Formula & Space group & System & Method & Remark & net spin magnetisation per cell [Bohr magnetons] & Maximum spin magnetic moment on a single atom [Bohr magnetons] \\
\hline
Cs$_2$NaTlF$_6$ & No. 225 & Si at the Tl position, 1/4 substitution & r2SCAN & doubtful: the k-mesh, or the interpolation on it, may be too coarse & 0.476 & 0.041 \\
Ba$_4$Sr$_2$O$_5$N & No. 15 & two solute atoms far from each other & r2SCAN & - & 2 & 0.571 \\
GaS & R-3m & Li substituting for S, 1 in 14 & LDA & doubtful: the moment doesn't fit the electron count, so bands are partly filled on this k-mesh & 0.615 & 0.044 \\
magnesium monosulfide & No. 136 & P at the S position, 1/16 substitution & r2SCAN+rVV10 & - & 0.999 & 0.331 \\
Ba$_2$CuO$_2$F & No. 166 & Ni at the Cu position, 1/7 substitution & BEEF-vdW & - & 0.999 & 0.801 \\
K2CoF2Br2 & C2/m & Cl substituting for Br, 12.5% Cl & LDA+U & - & 12 & 2.667 \\
SiBiTe$_3$ & - & neutral Te-on-Bi antisite in a sheet, 30-site supercell & optB86b-vdW & doubtful: the moment doesn't fit the electron count, so bands are partly filled on this k-mesh & 0.708 & 0.175 \\
NaAg$_3$TiTe$_4$ & No. 215 & Hg at the Ag position, 1/12 substitution & MS1 & - & 1 & 0.504 \\
dimagnesium silicate & No. 164 & Pt at the Mg position (site 2 of 2), 12.5% Pt substitution & r2SCAN & - & 2 & 1.301 \\
CaCr$_2$Se$_4$ & No. 10 & vanadium at the Cr position (site 2 of 2), 1/8 substitution & PBE0 & - & 23 & 3.169 \\
Cs$_2$CuAuCl$_2$Br$_4$ & No. 139 & neutral Cs vacancy, 30-site supercell & r2SCAN & doubtful: the moment doesn't fit the electron count, so bands are partly filled on this k-mesh & 0.778 & 0.311 \\
Ba$_3$MoO$_6$ & No. 148 & F at the O position (site 1 of 2), 1/24 substitution & r2SCAN & - & 1 & 0.460 \\
Lu2Te3 & R-3 & Zr substituting for Lu (site 2 of 3), 1 in 12 & N12 & doubtful & 0.108 & 0.054 \\
NaLaCoWO6 & P21/m & neutral Co vacancy, 40-atom cell & r2SCAN & - & 11 & 3.005 \\
rhombohedral barium bismuth oxide & - & Cu at the Bi position (site 2 of 2), 1/6 substitution & r2SCAN+rVV10 & doubtful: the moment doesn't fit the electron count, so bands are partly filled on this k-mesh & 0.729 & 0.602 \\
Ag$_2$MnF$_6$ & No. 12 & O at the F position (site 2 of 2), 5.56% O substitution & r2SCAN & doubtful: the run may have ended in a false, metastable or unconverged electronic or spin state & 10 & 2.865 \\